DFT results

crystal; symmetry; theory; result
SbY2Zn; Amm2, orthorhombic; r2SCAN+rVV10; "n(Y 4d) per atom summed over filled states 2.3; centroid of the occupied Y 4d PDOS (EF = 0) -1.77 eV; n(Zn 3d) per atom summed over filled states 9.9; centroid of the occupied Zn 3d PDOS (EF = 0) -7.30 eV; n(Sb 5s) per atom summed over filled states 1.5; centroid of the occupied Sb 5s PDOS (EF = 0) -10.14 eV"
In5La3; Cmcm, orthorhombic; DFT (r2SCAN); "n(La 5d) per atom summed over filled states 2.2; centroid of the occupied La 5d PDOS (EF = 0) -1.59 eV; n(La 4f) per atom summed over filled states 0.1; centroid of the occupied La 4f PDOS (EF = 0) -1.04 eV; n(In 5s) per atom summed over filled states 1.1; centroid of the occupied In 5s PDOS (EF = 0) -5.14 eV"
La3Tc4U2; C2/m, monoclinic; DFT (r2SCAN); "n(U 5f) per atom summed over filled states 2.9; centroid of the occupied U 5f PDOS (EF = 0) -1.38 eV; n(Tc 4d) per atom summed over filled states 6.1; centroid of the occupied Tc 4d PDOS (EF = 0) -2.21 eV"
B6Hf2Ta; P6/mmm, hexagonal; DFT (r2SCAN); "n(Hf 5d) per atom summed over filled states 3.1; centroid of the occupied Hf 5d PDOS (EF = 0) -4.86 eV; n(Ta 5d) per atom summed over filled states 3.8; centroid of the occupied Ta 5d PDOS (EF = 0) -4.66 eV; n(B 2p) per atom summed over filled states 2.5; centroid of the occupied B 2p PDOS (EF = 0) -6.06 eV"
Ba2O4V; Pnma, orthorhombic; r2SCAN+U; "n(Ba 5p) per atom summed over filled states 5.9; occupied Ba 5p band center relative to the valence band maximum -13.39 eV; n(V 3d) per atom summed over filled states 3.1; occupied V 3d band center relative to the valence band maximum -4.44 eV; n(O 2p) per atom summed over filled states 5.0; occupied O 2p band center relative to the valence band maximum -4.42 eV"
Li3Sc2AlS6; C2/m; DFT (r2SCAN); "n(Sc 3d) per atom summed over filled states 1.6; n(Al 3p) per atom summed over filled states 1.7; n(S 3p) per atom summed over filled states 5.0; occupied S 3p band center relative to the valence band maximum -2.14 eV"
BaCuBi; P63/mmc; r2SCAN+rVV10; "n(Ba 5p) per atom summed over filled states 6.0; centroid of the occupied Ba 5p PDOS (EF = 0) -14.24 eV; n(Cu 3d) per atom summed over filled states 9.9; centroid of the occupied Cu 3d PDOS (EF = 0) -3.05 eV; n(Bi 6s) per atom summed over filled states 1.8; centroid of the occupied Bi 6s PDOS (EF = 0) -11.07 eV"
O7P2Sn; P-1, triclinic; DFT (r2SCAN); "n(Sn 5s) per atom summed over filled states 0.6; occupied Sn 5s band center relative to the valence band maximum -8.11 eV; n(Sn 5p) per atom summed over filled states 0.9; occupied Sn 5p band center relative to the valence band maximum -5.47 eV; n(P 3p) per atom summed over filled states 1.1; occupied P 3p band center relative to the valence band maximum -5.17 eV"
MgRh2Al2; P4/mbm; DFT (r2SCAN); "n(Rh 4d) per atom summed over filled states 8.6; centroid of the occupied Rh 4d PDOS (EF = 0) -2.81 eV; n(Al 3p) per atom summed over filled states 2.3; centroid of the occupied Al 3p PDOS (EF = 0) -3.72 eV"
FeSn3Y3; C2/m, monoclinic; DFT (r2SCAN); "n(Y 4d) per atom summed over filled states 2.1; centroid of the occupied Y 4d PDOS (EF = 0) -1.86 eV; n(Fe 3d) per atom summed over filled states 6.7; centroid of the occupied Fe 3d PDOS (EF = 0) -2.56 eV; n(Sn 5s) per atom summed over filled states 1.4; centroid of the occupied Sn 5s PDOS (EF = 0) -7.73 eV"
CsI6PbY; P312, trigonal; r2SCAN+rVV10; "n(Cs 5p) per atom summed over filled states 6.0; occupied Cs 5p band center relative to the valence band maximum -7.31 eV; n(Pb 6s) per atom summed over filled states 2.0; occupied Pb 6s band center relative to the valence band maximum -6.60 eV; n(Pb 6p) per atom summed over filled states 1.6; n(Y 4d) per atom summed over filled states 1.7"
Ir8MnRh2; C2/m, monoclinic; DFT (r2SCAN); "n(Mn 3d) per atom summed over filled states 5.6; centroid of the occupied Mn 3d PDOS (EF = 0) -2.98 eV; n(Rh 4d) per atom summed over filled states 8.2; centroid of the occupied Rh 4d PDOS (EF = 0) -3.35 eV; n(Ir 5d) per atom summed over filled states 7.8; centroid of the occupied Ir 5d PDOS (EF = 0) -3.80 eV"
Al2Pd4YZn; R-3m, rhombohedral; DFT (r2SCAN); "n(Y 4d) per atom summed over filled states 1.8; centroid of the occupied Y 4d PDOS (EF = 0) -2.14 eV; n(Pd 4d) per atom summed over filled states 9.4; centroid of the occupied Pd 4d PDOS (EF = 0) -3.55 eV; n(Zn 3d) per atom summed over filled states 10; centroid of the occupied Zn 3d PDOS (EF = 0) -7.62 eV"
Fe4Ge7Zr4; I4/mmm, tetragonal; DFT (r2SCAN); "n(Zr 4d) per atom summed over filled states 3.2; centroid of the occupied Zr 4d PDOS (EF = 0) -2.38 eV; n(Fe 3d) per atom summed over filled states 6.8; centroid of the occupied Fe 3d PDOS (EF = 0) -2.53 eV; n(Ge 4s) per atom summed over filled states 1.4; centroid of the occupied Ge 4s PDOS (EF = 0) -9.16 eV"
AgGa4Bi; C2/m; DFT (r2SCAN); "n(Ag 4d) per atom summed over filled states 9.7; centroid of the occupied Ag 4d PDOS (EF = 0) -5.44 eV; n(Ga 4s) per atom summed over filled states 1.2; centroid of the occupied Ga 4s PDOS (EF = 0) -5.94 eV; n(Ga 4p) per atom summed over filled states 2.0; centroid of the occupied Ga 4p PDOS (EF = 0) -3.75 eV"
AlBa4Ga4; P42/n, tetragonal; DFT (r2SCAN); "n(Al 3p) per atom summed over filled states 2.4; centroid of the occupied Al 3p PDOS (EF = 0) -2.72 eV"
Ag2Br9Cs3Pu; P-3m1, trigonal; r2SCAN+U; "n(Cs 5p) per atom summed over filled states 6.0; centroid of the occupied Cs 5p PDOS (EF = 0) -7.64 eV; n(Ag 4d) per atom summed over filled states 9.8; centroid of the occupied Ag 4d PDOS (EF = 0) -2.90 eV; n(Pu 6d) per atom summed over filled states 2.1; n(Pu 5f) per atom summed over filled states 5.1"
Cr2O13P3; P21/c, monoclinic; r2SCAN+U; "n(Cr 3d) per atom summed over filled states 3.9; centroid of the occupied Cr 3d PDOS (EF = 0) -4.31 eV; n(P 3p) per atom summed over filled states 1.0; centroid of the occupied P 3p PDOS (EF = 0) -5.52 eV; n(O 2p) per atom summed over filled states 4.8; centroid of the occupied O 2p PDOS (EF = 0) -3.34 eV"
InNb6Sb; Pm-3, cubic; DFT (r2SCAN); "n(Nb 4d) per atom summed over filled states 4.3; centroid of the occupied Nb 4d PDOS (EF = 0) -1.73 eV; n(In 5s) per atom summed over filled states 1.0; centroid of the occupied In 5s PDOS (EF = 0) -6.48 eV; n(In 5p) per atom summed over filled states 2.4; centroid of the occupied In 5p PDOS (EF = 0) -2.42 eV"
mackinawite (FeS); P4/nmm, tetragonal; r2SCAN+rVV10; "n(Fe 3d) per atom summed over filled states 6.5; occupied Fe 3d band center relative to the valence band maximum -3.08 eV; n(S 3p) per atom summed over filled states 4.7; occupied S 3p band center relative to the valence band maximum -4.30 eV"
Ba2Cl2CoO6Se2; Pnnm, orthorhombic; r2SCAN+U; "n(Ba 5p) per atom summed over filled states 6.0; occupied Ba 5p band center relative to the valence band maximum -10.81 eV; n(Co 3d) per atom summed over filled states 7.2; occupied Co 3d band center relative to the valence band maximum -2.28 eV; n(Se 4p) per atom summed over filled states 2.1; occupied Se 4p band center relative to the valence band maximum -4.96 eV"
CrCuTe4; P2/m, monoclinic; r2SCAN+rVV10; "n(Cu 3d) per atom summed over filled states 9.7; centroid of the occupied Cu 3d PDOS (EF = 0) -3.65 eV; n(Cr 3d) per atom summed over filled states 4.9; centroid of the occupied Cr 3d PDOS (EF = 0) -2.53 eV; n(Te 5s) per atom summed over filled states 1.9; centroid of the occupied Te 5s PDOS (EF = 0) -11.68 eV"
PdScSn2; I4/mmm, tetragonal; DFT (r2SCAN); "n(Sc 3d) per atom summed over filled states 1.9; centroid of the occupied Sc 3d PDOS (EF = 0) -2.21 eV; n(Pd 4d) per atom summed over filled states 9.4; centroid of the occupied Pd 4d PDOS (EF = 0) -3.42 eV; n(Sn 5s) per atom summed over filled states 1.5; centroid of the occupied Sn 5s PDOS (EF = 0) -7.47 eV"
Ca2NiO3Br; P4/nmm; r2SCAN+U+rVV10; "n(Ni 3d) per atom summed over filled states 8.1; centroid of the occupied Ni 3d PDOS (EF = 0) -3.57 eV; n(O 2p) per atom summed over filled states 5.2; centroid of the occupied O 2p PDOS (EF = 0) -2.52 eV; n(Br 4p) per atom summed over filled states 5.7; centroid of the occupied Br 4p PDOS (EF = 0) -2.23 eV"
GaVZr; Pnma, orthorhombic; DFT (r2SCAN); "n(Zr 4d) per atom summed over filled states 3.0; centroid of the occupied Zr 4d PDOS (EF = 0) -1.71 eV; n(V 3d) per atom summed over filled states 3.8; centroid of the occupied V 3d PDOS (EF = 0) -1.53 eV; n(Ga 4s) per atom summed over filled states 1.2; centroid of the occupied Ga 4s PDOS (EF = 0) -6.79 eV"
Ag4La5Zn; P4/mmm, tetragonal; DFT (r2SCAN); "n(La 5d) per atom summed over filled states 2.3; centroid of the occupied La 5d PDOS (EF = 0) -1.67 eV; n(La 4f) per atom summed over filled states 0.1; centroid of the occupied La 4f PDOS (EF = 0) -1.36 eV; n(Ag 4d) per atom summed over filled states 9.7; centroid of the occupied Ag 4d PDOS (EF = 0) -5.06 eV"
Ba2Li2O6U; R-3m, rhombohedral; DFT (r2SCAN); "n(Ba 5p) per atom summed over filled states 5.9; occupied Ba 5p band center relative to the valence band maximum -11.15 eV; n(U 6d) per atom summed over filled states 1.8; occupied U 6d band center relative to the valence band maximum -2.87 eV; n(U 5f) per atom summed over filled states 2.5; occupied U 5f band center relative to the valence band maximum -1.65 eV"
BaCa2Ge3O9; P-1; DFT (r2SCAN); "n(O 2p) per atom summed over filled states 5.1; occupied O 2p band center relative to the valence band maximum -2.00 eV"
InIr4La2Sb3; P-4m2, tetragonal; DFT (r2SCAN); "n(La 5d) per atom summed over filled states 2.2; centroid of the occupied La 5d PDOS (EF = 0) -2.73 eV; n(La 4f) per atom summed over filled states 0.2; centroid of the occupied La 4f PDOS (EF = 0) -1.93 eV; n(Ir 5d) per atom summed over filled states 8.2; centroid of the occupied Ir 5d PDOS (EF = 0) -2.92 eV"
Bi5TeY6; C2/m, monoclinic; r2SCAN+rVV10; "n(Y 4d) per atom summed over filled states 2.0; n(Bi 6s) per atom summed over filled states 1.6; centroid of the occupied Bi 6s PDOS (EF = 0) -11.28 eV; n(Bi 6p) per atom summed over filled states 3.9; centroid of the occupied Bi 6p PDOS (EF = 0) -2.74 eV; n(Te 5s) per atom summed over filled states 1.7"
AgBa7O2Sb2; I4/mmm, tetragonal; r2SCAN+rVV10; "n(Ba 5p) per atom summed over filled states 5.9; centroid of the occupied Ba 5p PDOS (EF = 0) -14.51 eV; n(Ag 4d) per atom summed over filled states 9.9; centroid of the occupied Ag 4d PDOS (EF = 0) -4.45 eV; n(Sb 5s) per atom summed over filled states 1.8; centroid of the occupied Sb 5s PDOS (EF = 0) -9.01 eV"
Ti4GeBi2; I4/mcm; DFT (r2SCAN); "n(Bi 6s) per atom summed over filled states 1.7; centroid of the occupied Bi 6s PDOS (EF = 0) -11.31 eV; n(Bi 6p) per atom summed over filled states 3.7; centroid of the occupied Bi 6p PDOS (EF = 0) -3.01 eV"